Simulation summary

phonons alone in r2SCAN, at 300 K gives ReRu3Si4 [Im-3m] an electron λ_mfp (300 K, r2SCAN) of 13.0 nm.

phonons alone in r2SCAN, at 300 K predicts that orthorhombic Mg2AgB3 [#63] has an electron λ_mfp (300 K, r2SCAN) of 16.2 nm.

phonons alone in r2SCAN, at 300 K gives NaCl-type samarium monobismuthide an electron λ_mfp (300 K, r2SCAN) of 30.3 nm.

phonons alone in r2SCAN, at 300 K gives hexagonal Re2OsB6 [#194] an electron λ_mfp (300 K, r2SCAN) of 20.4 nm.

phonons alone in r2SCAN, at 300 K gives Ti2V2W2Zn [I4/mmm] an electron λ_mfp (300 K, r2SCAN) of 2.3 nm.

phonons alone in r2SCAN, at 300 K predicts that rhombohedral ScTiNbB6 [#160] has an electron λ_mfp (300 K, r2SCAN) of 38.3 nm.

phonons alone in r2SCAN, at 300 K predicts that Hf3O [R-3c] has an electron λ_mfp (300 K, r2SCAN) of 8.0 nm.

phonons alone in r2SCAN, at 300 K predicts that tetragonal KIr2As2 [#139] has an electron λ_mfp (300 K, r2SCAN) of 9.2 nm.